Formula; Space group; System; Method; Remark; Energy of formation [eV]
HfV8Mo3; P3m1; neutral V vacancy (site 1 of 4), 36-atom cell, from the pure elements; r2SCAN+SOC; -; 2.82
HfPt₂Si₂; I4/mmm, tetragonal; v_Si[0], 25-atom cell, chemical potentials of the pure elements; DFT (r2SCAN); -; 0.94
La₂Rh₃Ge; R3̄m, rhombohedral; Rh_Ge[0], 24-atom cell, chemical potentials of the pure elements; DFT (r2SCAN); -; 0.92
Zr4CN3; P-1; neutral C-on-N antisite (site 3 of 3), 32-atom cell, from the pure elements; hybrid DFT (HSE06); doubtful: it includes the strain energy of another functional's geometry; 1.29
In₂Ga₅Sb₇; P1, triclinic; Ga_In[0] (site 1 of 2), 28-atom cell, chemical potentials of the pure elements; hybrid DFT (HSE06); doubtful: it includes the strain energy of another functional's geometry; -0.08
Cs₂PtHgBr₆; I4/mmm, tetragonal; v_Br[0] (next to 1 Pt), 30-atom cell, chemical potentials of the pure elements; DFT (LDA); doubtful: it includes the strain energy of another functional's geometry; 3.02
Pb4Cd3SnSe8; Pm; neutral Sn interstitial, 32-atom cell, from the pure elements; hybrid DFT (HSE06); doubtful: it includes the strain energy of another functional's geometry; 2.22
In₄PAs₂Sb; P4̄2m, tetragonal; As_P[0], 32-atom cell, chemical potentials of the pure elements; DFT (r2SCAN); -; -0.11
GeSi₄O₁₀; F222, orthorhombic; Ge_Si[0], 30-atom cell, chemical potentials of the pure elements; SevenNet-l3i5 (machine-learned potential); -; 3.64
Zr₇TiN₈; P4/mmm, tetragonal; Hᵢ[0], 32-atom cell, chemical potentials of the pure elements; SevenNet-l3i5 (machine-learned potential); -; 1.29
CsAg₃F₆; P1, triclinic; v_Ag[0] (site 2 of 3), 30-atom cell, chemical potentials of the pure elements; SevenNet-0 (machine-learned potential); -; 0.79
SnSi₅N₈; Pm, monoclinic; v_N[0] (site 4 of 8), 28-atom cell, chemical potentials of the pure elements; DFT (LDA); doubtful: it includes the strain energy of another functional's geometry; 2.12
Ti₃Nb₂Al₂C₃; R3̄m, rhombohedral; Ti_Al[0], 40-atom cell, chemical potentials of the pure elements; hybrid DFT (HSE06); doubtful: it includes the strain energy of another functional's geometry; 1.27
Ca2AlGeP; P21/m; neutral Ge vacancy, 30-atom cell, from the pure elements; PET-OMat-S (machine-learned potential); -; 1.99
La₁₂Y₃Sc; P4/mmm, tetragonal; Sc_Y[0] (site 1 of 2), 32-atom cell, chemical potentials of the pure elements; OFR2; doubtful: it includes the strain energy of another functional's geometry; 0.17
W₃Ge; Pm3̄n, cubic; v_W[0], W-rich environment, 32 atoms per supercell; hybrid DFT (HSE06); doubtful: it includes the strain energy of another functional's geometry; 1.27
AuCuInSn₃; P3m1, trigonal; v_In[0] (next to 1 Au, 1 Cu and 6 Sn), 36-atom cell, chemical potentials of the pure elements; vdW-DF-C09; doubtful: it includes the strain energy of another functional's geometry; 0.49
VRuCoSi₃; R3m, rhombohedral; neutral native vanadium interstitial, 24-atom cell, chemical potentials of the pure elements; r2SCAN+SOC; doubtful: it includes the strain energy of another functional's geometry; -1.68
rubidium calcium trichloride; R3c, rhombohedral; v_Cl[0], 30-atom cell, chemical potentials of the pure elements; DFT (r2SCAN); -; 4.80
Y₈P₃S₄; C2/m, monoclinic; v_P[0] (site 2 of 2), 30-atom cell, chemical potentials of the pure elements; vdW-DF3-opt1; doubtful: it includes the strain energy of another functional's geometry; 3.87
Co₃PdNi₂; P6̄m2, hexagonal; Co_Pd[0], 54-atom cell, chemical potentials of the pure elements; BEEF-vdW; doubtful: it includes the strain energy of another functional's geometry; -0.75
MgAg2Ga5; Pbam; neutral Mg vacancy, 32-atom cell, from the pure elements; DFT-PBEsol; -; 0.72
Ga2AlN3; P31m; neutral Ga vacancy (site 2 of 2), 36-atom cell, from the pure elements; r2SCAN+D3(BJ)-ATM; doubtful: it includes the strain energy of another functional's geometry; 7.59
BaMgSi; Pnma, orthorhombic; Mg_Ba[0], 24-atom cell, chemical potentials of the pure elements; hybrid DFT (HSE06); doubtful: it includes the strain energy of another functional's geometry; 1.40
Li₂FeAlO₄; Pmn2₁, orthorhombic; Fe_Al[0], 32-atom cell, chemical potentials of the pure elements; WC; doubtful: it includes the strain energy of another functional's geometry; 5.00
HfPt₆Ag; P4/mmm, tetragonal; Ag_Hf[0], 32-atom cell, chemical potentials of the pure elements; rMS-RPBEl; doubtful: it includes the strain energy of another functional's geometry; 5.18
Ba₂YPdO₆; Fm3̄m, cubic; v_Pd[0], 40-atom cell, chemical potentials of the pure elements; DFT (r2SCAN); -; 9.79
ScRh₄Ga₃; Pmmm, orthorhombic; Rh_Ga[0] (next to 4 Ga, 8 Rh and 2 Sc), 32-atom cell, chemical potentials of the pure elements; DFT (r2SCAN); -; 1.62
Ba₂TiSnO₆; Amm2, orthorhombic; Baᵢ[0], 30-atom cell, chemical potentials of the pure elements; DFT (r2SCAN); -; 9.76
BaO₆Br₂; C2/c, monoclinic; v_Br[0], 36-atom cell, chemical potentials of the pure elements; MACE-MPA-0 (machine-learned potential); -; 1.23
GaAl₇P₄As₄; P1, triclinic; As_P[0] (site 3 of 4), 32-atom cell, chemical potentials of the pure elements; vdW-DF3-opt2; doubtful: it includes the strain energy of another functional's geometry; 0.24
Hf₃Ti₇Ga₃Sb₃; P6̄2m, hexagonal; Ga_Sb[0], 32-atom cell, chemical potentials of the pure elements; r2SCAN+SOC; doubtful: it includes the strain energy of another functional's geometry; 0.15